First-principles data

compound; case; theory; remark; minimum H-bond length, surface O-H···F (H···acceptor distance) [Å]; maximum adsorption-induced F–F bond length change [Å]
F2 adsorbate on non-crystalline SiO2 with an areal density of 4.1 OH groups per nm²; molecularly adsorbed at 0.69 per nm²; r2SCAN+rVV10; "one small patch, and a learned potential made the glass; the surface is metastable, as it has a lower form; at best metastable, as a reacted form is lower in r2SCAN+rVV10"; 1.87; 0.121